DFT results

## diniobium nitride (space group P-31m), point defect Rh(Nb)
PBEsol on r2SCAN geometries results
remark: not checked against measurements
dissolution energy of Rh with elemental bulk Rh and Nb as reference states: 2.19 eV

## Rh atom dissolved interstitially in amorphous TeO₂, charge -1, Fermi level at mid-gap, mean over cells' lowest sites
HSE06 on r2SCAN geometries results
remark: not checked against measurements; a learned potential made the glass
solution energy (atomic Rh reference): -3.30 eV

## WN (space group Pm-3m), interstitial Y
PBEsol on r2SCAN geometries results
remark: not checked against measurements
solution energy of Y relative to bulk Y: 0.04 eV

## nickel monoaluminide (space group Pm-3m), I bound to the Ni vacancy, I next to 8 Al and 6 Ni, including the vacancy's formation, I taken from HI with release of H2, removed Ni referred to the pure element
PBEsol on rescaled r2SCAN geometries results
remark: not checked against measurements
solution energy without ZPE correction: 6.00 eV
ΔE_sol (with r2SCAN ZPE correction): 6.02 eV

## Mo2C (space group Pbcn), Zn on C's site, rich limits set by the pure elements or spontaneous vacancies, ignoring other compounds
DFT (r2SCAN) results
remark: not checked against measurements
defect formation energy of dissolved Zn, Mo-rich chemical potentials, bulk Zn reference: 4.29 eV
defect formation energy of dissolved Zn, C-rich chemical potentials, bulk Zn reference: 4.80 eV

## Y atom dissolved interstitially in amorphous Ta₂O₅, charge +3, Fermi level at mid-gap, mean over cells' lowest sites
r2SCAN+rVV10 on r2SCAN geometries results
remark: not checked against measurements; a learned potential made the glass
solution energy referenced to bulk Y: -7.68 eV
solution energy (atomic Y reference): -12.02 eV

## added iridium atom in densified amorphous SiO₂, charge -1, Fermi level at mid-gap, mean over cells' lowest sites
DD-PBE0 on r2SCAN geometries results
remark: not checked against measurements; the glass is a bond-switching model
solution energy (atomic Ir reference): 0.16 eV

## germanium interstitial in amorphous SiOCN with 11% hydrogen, charge 0, mean over cells' lowest sites
r2SCAN+rVV10 on r2SCAN geometries results
remark: not checked against measurements; the glass is a bond-switching model
solution energy referenced to bulk Ge: 1.36 eV
solution energy (atomic Ge reference): -2.70 eV

## tungsten (space group Pm-3n), point defect Sc(W), the lowest of the inequivalent sites
DFT (r2SCAN) results
remark: not checked against measurements
solution energy of Sc relative to bulk Sc: 0.66 eV

## titanium nitride (space group Fm-3m), point defect Be(Ti), rich limits set by the pure elements or spontaneous vacancies, ignoring other compounds
DFT (r2SCAN) results
remark: not checked against measurements
defect formation energy of dissolved Be, Ti-rich chemical potentials, bulk Be reference: 1.75 eV
defect formation energy of dissolved Be, N-rich chemical potentials, bulk Be reference: -0.47 eV

## Ag atom dissolved interstitially in amorphous Zr₂Al₂O₇, charge 0, mean over cells' lowest sites
PBEsol on r2SCAN geometries results
remark: not checked against measurements; a learned potential made the glass; charge or spin leaves the guest in some cells
solution energy referenced to bulk Ag: 2.86 eV
solution energy (atomic Ag reference): -0.23 eV

## hafnium nitride (space group Fm-3m), point defect Zr(Hf), rich limits set by the pure elements or spontaneous vacancies, ignoring other compounds
DFT (r2SCAN) results
remark: not checked against measurements
defect formation energy of dissolved Zr, Hf-rich chemical potentials, bulk Zr reference: -0.60 eV
defect formation energy of dissolved Zr, N-rich chemical potentials, bulk Zr reference: -1.49 eV

## NbAl3 (space group I4/mmm), Sn on Nb's site, rich limits set by the pure elements or spontaneous vacancies, ignoring other compounds
RPBE on r2SCAN geometries results
remark: not checked against measurements
defect formation energy of dissolved Sn, Nb-rich chemical potentials, bulk Sn reference: 4.40 eV
defect formation energy of dissolved Sn, Al-rich chemical potentials, bulk Sn reference: 2.73 eV

## an extra Ca atom in amorphous TiO2, charge +2, Fermi level at mid-gap, mean over cells' lowest sites
PBEsol on r2SCAN geometries results
remark: not checked against measurements; a learned potential made the glass
solution energy referenced to bulk Ca: -6.39 eV
solution energy (atomic Ca reference): -8.49 eV

## Zr (space group P63/mmc), F trapped at a vacancy, F next to 5 Zr, including the vacancy's formation, F taken from HF with release of H2
PBEsol on rescaled r2SCAN geometries results
remark: not checked against measurements
solution energy without ZPE correction: 0.66 eV
ΔE_sol (with r2SCAN ZPE correction): 0.60 eV

## AlNTi₂ (space group P6₃/mmc), B bound to the N vacancy, B next to 6 Ti, including the vacancy's formation, B taken from B2H6 with release of H2, removed N referred to the pure element
r2SCAN+rVV10 on rescaled r2SCAN geometries results
remark: not checked against measurements
solution energy without ZPE correction: 3.17 eV
ΔE_sol (with r2SCAN ZPE correction): 2.85 eV

## aluminum (space group Fm-3m), point defect Ni(Al)
RPBE on r2SCAN geometries results
remark: not checked against measurements
solution energy of Ni relative to bulk Ni: -0.88 eV

## tantalum nitride (space group P-6m2), point defect Clᵢ, most stable site, Cl takes a site of N and pushes that atom out, Cl next to 6 Ta and 4 N, host N displaced off the lattice sites, Cl taken from Cl2 gas
r2SCAN+rVV10 on rescaled r2SCAN geometries results
remark: not checked against measurements; the small cell strains the interstitial, raising its energy
solution energy without ZPE correction: 9.04 eV
ΔE_sol (with r2SCAN ZPE correction): 9.11 eV

## InGaZnO₄ (amorphous), one Ne atom, at one cell's lowest site, centred 1.12 Å from the nearest atom of the undisturbed glass, closest contact Ne to O 2.58 Å
r2SCAN+rVV10 results
remark: not checked against measurements; a learned potential made the glass; bonds of the glass change
gas insertion energy E_ins (w.r.t. the free gas, negative for binding): 0.48 eV
ΔZPE of dissolution: 0.03 eV

## IrSi (space group Pnma), In on Ir's site, rich limits set by the pure elements or spontaneous vacancies, ignoring other compounds
RPBE on r2SCAN geometries results
remark: not checked against measurements
defect formation energy of dissolved In, Ir-rich chemical potentials, bulk In reference: 1.88 eV
defect formation energy of dissolved In, Si-rich chemical potentials, bulk In reference: 0.55 eV

## N₃Ta₄ (space group I4/mmm), point defect Ti(Ta), vacancy-ordered rock-salt structure, the lowest of the inequivalent sites
PBEsol on r2SCAN geometries results
remark: not checked against measurements
dissolution energy of Ti with elemental bulk Ti and Ta as reference states: -1.40 eV

## ditantalum nitride (space group P-31m), point defect Moᵢ
DFT (r2SCAN) results
remark: not checked against measurements
solution energy of Mo relative to bulk Mo: 7.23 eV

## Mo3Si (space group Pm-3n), Cl trapped at a vacancy of Si, Cl next to 12 Mo, including the vacancy's formation, Cl taken from Cl2 gas, removed Si referred to the pure element
RPBE on rescaled r2SCAN geometries results
remark: not checked against measurements
solution energy without ZPE correction: 5.21 eV
ΔE_sol (with r2SCAN ZPE correction): 5.22 eV

## PtAl2 (space group Fm-3m), Mo on Al's site, rich limits set by the pure elements or spontaneous vacancies, ignoring other compounds
DFT (r2SCAN) results
remark: not checked against measurements
defect formation energy of dissolved Mo, Pt-rich chemical potentials, bulk Mo reference: 0.96 eV
defect formation energy of dissolved Mo, Al-rich chemical potentials, bulk Mo reference: 2.41 eV